{"compound": "Cu(100)-supported Rh5 cluster", "system": "lowest form found, unreacted with the surface", "method": "RPBE", "remark": "the same calculation in r2SCAN+rVV10 missed its lab check", "energy released per atom when isolated adatoms aggregate into the cluster (positive if exothermic) [eV]": 0.55, "energy per atom relative to the bulk metal [eV]": 0.89, "per-atom atomisation energy of the adsorbed cluster into gas-phase atoms, leaving the clean slab [eV]": 4.09, "reaction energy for dissociation into adsorbed fragments of 3 and 2 atoms [eV]": 0.95}
{"compound": "a 4-atom Pt cluster on hydroxylated α-Al2O3(0001), with 15.3 bridging OH per nm²", "system": "lowest form found, unreacted with the surface", "method": "r²SCAN+rVV10", "remark": "this method missed its lab check", "energy released per atom when isolated adatoms aggregate into the cluster (positive if exothermic) [eV]": 1.57, "binding energy of one atom to the rest of the adsorbed cluster, relative to an isolated adatom (positive if bound) [eV]": 2.22, "energy per atom relative to the bulk metal [eV]": 2.56, "per-atom atomisation energy of the adsorbed cluster into gas-phase atoms, leaving the clean slab [eV]": 3.55, "reaction energy for dissociation into adsorbed fragments of 2 and 2 atoms [eV]": 2.65}
{"compound": "cluster of 3 Ru atoms on the 2×1-reconstructed Si(100) surface with one F adsorbed on each dimer atom", "system": "lowest form found, including any reaction with the surface", "method": "rev-vdW-DF2", "remark": "the same calculation in r2SCAN+rVV10 missed its lab check; an atom lies within the surface; it reacts with the surface, and a lower structure may well be missing", "energy released per atom when isolated adatoms aggregate into the cluster (positive if exothermic) [eV]": 0.70, "energy per atom relative to the bulk metal [eV]": 1.09, "per-atom atomisation energy of the adsorbed cluster into gas-phase atoms, leaving the clean slab [eV]": 6.07}
{"compound": "ruthenium cluster (n = 2) on a bare TiN(111) substrate with an titanium-terminated surface", "system": "lowest form found, unreacted with the surface", "method": "r²SCAN+rVV10", "remark": "this method missed its lab check; the program warned about an electronic state; the slab's magnetism may be an artefact", "energy released per atom when isolated adatoms aggregate into the cluster (positive if exothermic) [eV]": 0.01, "binding energy of one atom to the rest of the adsorbed cluster, relative to an isolated adatom (positive if bound) [eV]": 0.02}
{"compound": "Ru_5 cluster on uncovered β-Si3N4(0001)", "system": "lowest form found, unreacted with the surface", "method": "DFT (PBEsol)", "remark": "the same calculation in r2SCAN+rVV10 missed its lab check; the surface is metastable, as it has a lower form", "energy released per atom when isolated adatoms aggregate into the cluster (positive if exothermic) [eV]": 0.22, "binding energy of one atom to the rest of the adsorbed cluster, relative to an isolated adatom (positive if bound) [eV]": -0.05, "energy per atom relative to the bulk metal [eV]": 1.42, "per-atom atomisation energy of the adsorbed cluster into gas-phase atoms, leaving the clean slab [eV]": 6.35, "reaction energy for dissociation into adsorbed fragments of 3 and 2 atoms [eV]": -0.72}
{"compound": "W_6/α-cristobalite SiO2(101), Cl coverage 4.9 per nm²", "system": "lowest form found, unreacted with the surface", "method": "HSE06+D3(BJ)//r²SCAN+rVV10", "remark": "the same calculation in r2SCAN+rVV10 missed its lab check; rests on an intact structure that is metastable against reacting with the surface", "energy released per atom when isolated adatoms aggregate into the cluster (positive if exothermic) [eV]": 3.82, "per-atom atomisation energy of the adsorbed cluster into gas-phase atoms, leaving the clean slab [eV]": 4.28, "reaction energy for dissociation into adsorbed fragments of 4 and 2 atoms [eV]": 6.81}
{"compound": "a 6-atom W cluster on bare ZrN(100)", "system": "lowest form found, unreacted with the surface", "method": "RPBE", "remark": "the same calculation in r2SCAN+rVV10 missed its lab check; the program warned about an electronic state", "energy released per atom when isolated adatoms aggregate into the cluster (positive if exothermic) [eV]": 2.06, "binding energy of one atom to the rest of the adsorbed cluster, relative to an isolated adatom (positive if bound) [eV]": 2.55, "energy per atom relative to the bulk metal [eV]": 2.07, "per-atom atomisation energy of the adsorbed cluster into gas-phase atoms, leaving the clean slab [eV]": 5.59, "reaction energy for dissociation into adsorbed fragments of 4 and 2 atoms [eV]": 3.24, "reaction energy for dissociation into adsorbed fragments of 3 and 3 atoms [eV]": 4.69}
{"compound": "a 2-atom Ti cluster on Ru(0001)", "system": "lowest form found, unreacted with the surface", "method": "r²SCAN+rVV10", "remark": "this method missed its lab check", "energy released per atom when isolated adatoms aggregate into the cluster (positive if exothermic) [eV]": -0.07, "binding energy of one atom to the rest of the adsorbed cluster, relative to an isolated adatom (positive if bound) [eV]": -0.14, "energy per atom relative to the bulk metal [eV]": -0.93, "per-atom atomisation energy of the adsorbed cluster into gas-phase atoms, leaving the clean slab [eV]": 5.81}
{"compound": "TiC(100)-supported Ru_6 cluster (bare support)", "system": "lowest form found, unreacted with the surface", "method": "DFT (PBEsol)", "remark": "the same calculation in r2SCAN+rVV10 missed its lab check", "energy released per atom when isolated adatoms aggregate into the cluster (positive if exothermic) [eV]": 1.27, "binding energy of one atom to the rest of the adsorbed cluster, relative to an isolated adatom (positive if bound) [eV]": 2.38, "energy per atom relative to the bulk metal [eV]": 1.24, "per-atom atomisation energy of the adsorbed cluster into gas-phase atoms, leaving the clean slab [eV]": 6.53, "reaction energy for dissociation into adsorbed fragments of 4 and 2 atoms [eV]": 2.16}
{"compound": "InP(110)-supported Ag_2 cluster (bare support)", "system": "lowest form found, unreacted with the surface", "method": "rev-vdW-DF2", "remark": "the same calculation in r2SCAN+rVV10 missed its lab check", "energy released per atom when isolated adatoms aggregate into the cluster (positive if exothermic) [eV]": 0.48, "binding energy of one atom to the rest of the adsorbed cluster, relative to an isolated adatom (positive if bound) [eV]": 0.96, "energy per atom relative to the bulk metal [eV]": 0.59, "per-atom atomisation energy of the adsorbed cluster into gas-phase atoms, leaving the clean slab [eV]": 2.18}
{"compound": "6-atom tantalum nucleus on the graphene surface", "system": "lowest form found, unreacted with the surface", "method": "rev-vdW-DF2", "remark": "the same calculation in r2SCAN+rVV10 missed its lab check", "energy released per atom when isolated adatoms aggregate into the cluster (positive if exothermic) [eV]": 3.78, "binding energy of one atom to the rest of the adsorbed cluster, relative to an isolated adatom (positive if bound) [eV]": 4.62, "energy per atom relative to the bulk metal [eV]": 2.82, "per-atom atomisation energy of the adsorbed cluster into gas-phase atoms, leaving the clean slab [eV]": 5.44, "reaction energy for dissociation into adsorbed fragments of 4 and 2 atoms [eV]": 6.11, "reaction energy for dissociation into adsorbed fragments of 3 and 3 atoms [eV]": 5.54}
{"compound": "W4 on θ-TaN(0001) terminated by a full NH layer in place of the next N", "system": "lowest form found, unreacted with the surface", "method": "RPBE", "remark": "the same calculation in r2SCAN+rVV10 missed its lab check; rests on an intact structure that is metastable against reacting with the surface; a cluster reacted with the surface in this method; an idealized termination; the flat form isn't level", "energy released per atom when isolated adatoms aggregate into the cluster (positive if exothermic) [eV]": 1.03, "binding energy of one atom to the rest of the adsorbed cluster, relative to an isolated adatom (positive if bound) [eV]": 1.51, "energy per atom relative to the bulk metal [eV]": 3.05, "per-atom atomisation energy of the adsorbed cluster into gas-phase atoms, leaving the clean slab [eV]": 4.60, "reaction energy for dissociation into adsorbed fragments of 2 and 2 atoms [eV]": 3.09}